crystal & case & method & result \\
\hline
the transition state of the gas-phase ligand exchange Al(CH3)2Cl + SiH(CH3)3 → AlH(CH3)2 + SiCl(CH3)3 & singlet path & ωB97X-D3(BJ) & Si-Cl distance (forming bond) 2.44 Å; Si-Cl Mayer bond order (forming bond) 0.53 \\
oxidative addition of SiH₂Cl₂ at the Rh centre of Rh(Me-amd)(CO) in the gas phase to yield Rh(Me-amd)(SiH₂Cl)Cl(CO) & Me-amd: N,N'-dimethylacetamidinate & ωB97X-D3(BJ) & Si-Cl distance (broken bond, in the product) 2.65 Å; Si-Cl Mayer bond order (broken bond, in the product) 0.27; Rh-Si distance (new bond in the product) 2.26 Å; Rh-Si Mayer bond order (new bond in the product) 0.95; Rh-Cl distance (new bond in the product) 2.33 Å; Rh-Cl Mayer bond order (new bond in the product) 0.78 \\
gas-phase ligand exchange between SiH₃N(CH₃)₂ and SnCl₄ to form SiH₂ClN(CH₃)₂ and SnHCl₃ & - & ωB97X-D3(BJ) & Si-Cl distance (new bond in the first product) 2.07 Å; Si-Cl Mayer bond order (new bond in the first product) 1.11; Hirshfeld charge on the Si in the first product 0.36 e; Sn-H distance (new bond in the second product) 1.69 Å; Sn-H Mayer bond order (new bond in the second product) 0.91; Hirshfeld charge on the Sn in the second product 0.55 e \\
the transition state of the gas-phase ligand exchange VOCl3 + SiH(CH3)3 → VH(O)Cl2 + SiCl(CH3)3 & singlet path & ωB97X-D3(BJ) & Si-Cl distance (forming bond) 2.46 Å; Si-Cl Mayer bond order (forming bond) 0.49 \\
transition structure for formation of RhHCl₂ and SiHCl₃ via gas-phase ligand exchange of RhCl₃ with SiH₂Cl₂ & reaction path with spin multiplicity 1 & ωB97X-D3(BJ) & Si-Cl distance (forming bond) 2.98 Å; Si-Cl Mayer bond order (forming bond) 0.11 \\
gas-phase addition MoO2(acac)2 + SiH2Cl2 → MoO(SiH2ClO)(acac)2Cl & acac: acetylacetonate & ωB97X-V & Si-Cl distance (broken bond, in the product) 3.62 Å; Si-Cl Mayer bond order (broken bond, in the product) 0.00; Mo-Cl distance (new bond in the product) 2.35 Å; Mo-Cl Mayer bond order (new bond in the product) 1.04; Si-O distance (new bond in the product) 1.65 Å; Si-O Mayer bond order (new bond in the product) 1.04 \\
transition structure for formation of SiCl₂(CH₃)₂ and Al(CH₃)₂Cl via gas-phase ligand exchange of SiCl₃CH₃ with Al(CH₃)₃ & reaction path with spin multiplicity 1 & ωB97X-D3(BJ) & Si-Cl distance (breaking bond) 2.22 Å; Si-Cl Mayer bond order (breaking bond) 0.75; Al-C distance (breaking bond) 2.11 Å; Al-C Mayer bond order (breaking bond) 0.54; Si-C distance (forming bond) 2.17 Å; Si-C Mayer bond order (forming bond) 0.67 \\
transition structure for formation of WH₂(O)Cl₂ and SiH₃Cl via gas-phase ligand exchange of WH(O)Cl₃ with SiH₄ & reaction path with spin multiplicity 1 & ωB97X-V & Si-Cl distance (forming bond) 2.48 Å; Si-Cl Mayer bond order (forming bond) 0.51 \\
SiCl₃F + HF → SiCl₂F₂ + HCl protolysis transition state in the gas phase & reaction path with spin multiplicity 1 & ωB97X-D3(BJ) & Si-Cl distance (breaking bond) 2.30 Å; Si-Cl Mayer bond order (breaking bond) 0.79; H-F distance (breaking bond) 1.05 Å; H-F Mayer bond order (breaking bond) 0.62; Si-F distance (forming bond) 1.89 Å; Si-F Mayer bond order (forming bond) 0.58 \\